Simulation summary

When substitutional Cu on the Ga site (CuGa) in wurtzite GaN (charge -1, spin 1/2, about Cs symmetry, nucleus: Ga with 4 N at 1.90 to 1.96 Å, 3.17 Å from the atom with the most spin, mean of 2 alike) is calculated with PBEsol on HSE06 geometries (remark: not a gapped ground state in this method; the isotropic part lacks core polarization), the Fermi contact term for ⁶⁹Ga is -8.17 MHz and the ⁶⁹Ga anisotropic hyperfine parameter b (A∥ = a + 2b) is 0.51 MHz.